First-principles data

a-InGaZnO4 model prepared by cooling at 3 K/ps, O atom (bonded to 3 In and 1 Ga at 2.05 to 2.45 Å), sample 8, generated by quenching, no defect introduced / LAK on r²SCAN geometries (remark: such values missed their lab check; a learned potential made the glass) / NQCC C_Q for ¹⁷O: 1.70 MHz